1. La4Co2Sn5 (Amm2): DFT (r2SCAN) (remark: with most of the surface rearranged) area-averaged γ of the equilibrium crystal shape (ECS) 0.764 J m⁻², fraction of the Wulff shape covered by the predominant {hkl} family 44 %, Wulff shape flatness 1.06, elongation of the Wulff shape 1.08, Wulff crystal sphericity 0.95, formation energy ΔE_f for a 5 nm crystallite -0.373 eV atom⁻¹
2. La2PdO4 (Cmce): DFT (r2SCAN) mass density 7.05 g/cm3, ΔE vs. competing phases 22 meV per atom, E_coh per atom 6.16 eV atom⁻¹ [measured: La2PdO4 (I4/mmm): density 7.177 g/cm³ (powder, X-ray)]
3. Gd15Bi16InO48 (R3): DFT (r2SCAN) ΔE_f -2.39 eV atom⁻¹
4. CoNb4S8 (P6_3/mmc): DFT (r2SCAN) ΔE_f -1.21 eV atom⁻¹
5. YBiV2O8 (I-4m2): hybrid DFT (HSE06) ΔE_f -2.56 eV atom⁻¹
6. Ca3(BO3)As (P63/mmc): r²SCAN+rVV10 mass density 3.16 g/cm3, ΔE vs. competing phases -23 meV per atom, E_coh per atom 5.73 eV atom⁻¹
7. NiZn5 (P-62m): DFT (r2SCAN) mass density 8.17 g/cm3, ΔE vs. competing phases 57 meV per atom, E_coh per atom 2.10 eV atom⁻¹, density of states at the Fermi level 0.31 per eV per atom
8. CuPt-ordered In2SbAs (R3m): r²SCAN+rVV10 cell volume per atom 31.4 Å³ per atom
9. SrAs2S4 (P1): r²SCAN+rVV10 magnetic moment 0.00 μB per atom
10. Mg4TiN4 (Cmcm): G0W0 from r²SCAN bandgap calculated with G0W0 3.47 eV
11. AuHf7O16 (P1): DFT (r2SCAN) mass density 10.54 g/cm3, ΔE vs. competing phases 88 meV per atom, E_coh per atom 7.15 eV atom⁻¹
12. Y5Bi3 (Pnma): DFT (r2SCAN) ΔE_f -0.87 eV atom⁻¹
13. RbK2TbV2O8 (P-3m1): r²SCAN+rVV10 mass density 3.99 g/cm3, ΔE vs. competing phases 2 meV per atom
14. beta-ZrSi (Cmcm), Be in an interstitial position (Be_i): DFT (r2SCAN) interstitial beryllium binding energy -2.60 eV, volume change on inserting one Be atom 10.6 Å^3, change in the cell's net magnetic moment due to a single beryllium interstitial 0.00 μ_B
15. YMgCo2Ni2 (011) (Imm2): RPBE (remark: on the second side of (011), next to Co, Ni and Y) dissociation barrier of adsorbed N2 (RPBE) 0.85 eV, RPBE energy of the N2 dissociation transition state relative to the gas-phase molecule and clean surface 0.014 eV
16. Fe2VGa (Fm-3m): DFT (r2SCAN) cell volume per atom 12.2 Å³ per atom